Computed values

Calculations on the reaction Ni(acac)2* → Ni(CH3C(O)CC(CH3)O)(acac)* + H* on Al/Ni-terminated NiAl(110) precovered with 3.0 C2H5 per nm² (1.64 nm² cell, acac: acetylacetonate) with rev-vdW-DF2 (remark: this method missed its lab check on clean surfaces' barriers; any barrier to entering the layer is left out) yield an energy of the transition state relative to the gas-phase reactant of 0.04 eV. Calculations on CH3CH2I(ads) → CH2CH2I(ads) + H(ads) on Mo(110) at a PF3 precoverage of 3.6 nm⁻² (1.12 nm² of surface per periodic cell) with rev-vdW-DF2 (remark: this method missed its lab check on clean surfaces' barriers; any barrier to entering the layer is left out; the saddle is mainly another motion than the bond's breaking; further bonds break past the saddle) yield an energy of the transition state relative to the gas-phase reactant of -1.50 eV. With rev-vdW-DF2, we obtain for IrCl3(a) → IrCl2(a) + Cl(a) on the Ir(111) surface with a preadsorbed silicon density of 7.8 atoms/nm² (1.03 nm² of surface per periodic cell) (remark: this method missed its lab check on clean surfaces' barriers; the surface itself rearranges) an energy of the transition state relative to the gas-phase reactant of -4.85 eV. Calculations on the CuAl2(001) surface reaction Al(CH3)2Cl* → Al(CH3)2* + Cl* (θ phase, Al-terminated slab, 6.8 at./nm² of preadsorbed I) (1.46 nm² of surface per periodic cell) with r2SCAN+rVV10//rev-vdW-DF2 (remark: the same calculation in rev-vdW-DF2 missed its lab check on clean surfaces' barriers; the saddle has no imaginary mode on a rigid slab; the surface itself rearranges; any barrier to entering the layer is left out) yield an energy of the transition state relative to the gas-phase reactant of 0.16 eV. Calculations on the reaction N2H4* → 2 NH2* on Ru(0001) precovered with 1.3 chd per nm² (1.59 nm² cell, chd: 1,3-cyclohexadiene) with rev-vdW-DF2 (remark: this method missed its lab check on clean surfaces' barriers; the search may have missed a lower arrangement of the layer; any barrier to entering the layer is left out) yield an energy of the transition state relative to the gas-phase reactant of -1.04 eV. With RPBE//rev-vdW-DF2, we obtain for the conversion of adsorbed Rh(acac)3 into adsorbed Rh(acac)2 plus adsorbed acac on Rh(211) covered beforehand with 0.6 CH3 per nm² (1.78 nm² cell, acac: acetylacetonate) (remark: any barrier to entering the layer is left out; DFT didn't follow the whole path) an energy of the transition state relative to the gas-phase reactant of 1.61 eV. Calculations on Nb(CH3)3Cl2* → Nb(CH3)2Cl2* + CH3* on Si/NbSi2(10-12) (Si-terminated substrate, 13.7 added Si/nm²) (1.53 nm² of surface per periodic cell) with r2SCAN+rVV10//rev-vdW-DF2 (remark: the same calculation in rev-vdW-DF2 missed its lab check on clean surfaces' barriers; the layer has a lower arrangement that the search missed; the barrier may be too high, as the path starts above the reactants' lowest state) yield an energy of the transition state relative to the gas-phase reactant of -0.09 eV and an energy of the transition state less that on the clean surface, both relative to the gas of 1.42 eV. With rev-vdW-DF2, we obtain for SiH2I2* dissociation to SiHI2* and H* on the Ni/Si-terminated NiSi(111) surface at a preadsorbed Cl coverage of 6.9 nm⁻² (1.16 nm² of surface per periodic cell) (remark: this method missed its lab check on clean surfaces' barriers) an energy of the transition state relative to the gas-phase reactant of 0.33 eV. With r2SCAN+rVV10//rev-vdW-DF2, we obtain for the splitting of surface-bound SiH2I2 into adsorbed SiH2I and one iodine adatom on the silicon-terminated (110) face of Mo3Si precovered with 17.0 oxygen atoms per square nanometer (1.35 nm² of surface per periodic cell) (remark: the same calculation in rev-vdW-DF2 missed its lab check on clean surfaces' barriers; the layer has a lower arrangement that the search missed; the surface itself rearranges; counts from the reactant's rearranged layer; the top may be too high, as its layer is in a higher form than the reactant's; the search may have missed a lower arrangement of the layer; may include a further rebuilding of the surface; any barrier to entering the layer is left out; only an estimate, as no saddle converged) an energy of the transition state relative to the gas-phase reactant of -0.36 eV. Calculations on SiH3N(CH3)2* splitting into N(CH3)2* and SiH3* on the (111) facet of C54-TiSi2, Si-terminated, with 4.4 CH3CH(CH3)O per nm² preadsorbed (1.36 nm² of surface per periodic cell) with rev-vdW-DF2 (remark: this method missed its lab check on clean surfaces' barriers; the layer has a lower arrangement that the search missed; the surface itself rearranges; counts from the reactant's rearranged layer; the top may be too high, as its layer is in a higher form than the reactant's; the search may have missed a lower arrangement of the layer) yield an energy of the transition state relative to the gas-phase reactant of 2.68 eV. Calculations on the reaction Ru(dmbd)(CO)3* → Ru(CO)3* + dmbd* on Al-terminated RuAl(100) precovered with 1.2 dmbd per nm² (1.61 nm² cell, dmbd: 2,3-dimethylbutadiene) with r2SCAN+rVV10//rev-vdW-DF2 (remark: the same calculation in rev-vdW-DF2 missed its lab check on clean surfaces' barriers; any barrier to entering the layer is left out) yield an energy of the transition state relative to the gas-phase reactant of -0.57 eV. With optB88-vdW//rev-vdW-DF2, we obtain for SiH2I2(ads) → SiHI2(ads) + H(ads) on Si-terminated CoSi2(111), acac-precovered at 3.4 nm⁻² (1.49 nm² cell, acac: acetylacetonate) (remark: the same calculation in rev-vdW-DF2 missed its lab check on clean surfaces' barriers; the layer has a lower arrangement that the search missed; the surface itself rearranges; counts from the reactant's rearranged layer; the top may be too high, as its layer is in a higher form than the reactant's) an energy of the transition state relative to the gas-phase reactant of 0.40 eV. Calculations on the reaction Al(C2H5)3* → Al(C2H5)2* + C2H5* on Al/Sc-terminated Al3Sc(111) precovered with 2.5 Me-amd per nm² (2.03 nm² cell, Me-amd: N,N'-dimethylacetamidinate) with RPBE//rev-vdW-DF2 (remark: the layer rearranges into a higher form than its reference, and a lower one may exist) yield an energy of the transition state relative to the gas-phase reactant of 1.66 eV. With RPBE//rev-vdW-DF2, we obtain for the dissociation step *SiCl3CH3 → *CH3 + *SiCl3 on the (0001) facet of Ti5Si3 terminated by both Si and Ti (remark: the program warned about an electronic state; only an estimate, as no saddle converged) an energy of the transition state relative to the gas-phase reactant of 0.56 eV. With RPBE//rev-vdW-DF2, we obtain for the reaction PtCl2(CO)2* → PtCl(CO)2* + Cl* on Si-terminated PtSi(011) (axes b < a < c) precovered with 5.7 Cl per nm² (1.58 nm² cell) (remark: the saddle has no imaginary mode on a rigid slab; the surface itself rearranges; the saddle is mainly another motion than the bond's breaking) an energy of the transition state relative to the gas-phase reactant of 3.62 eV.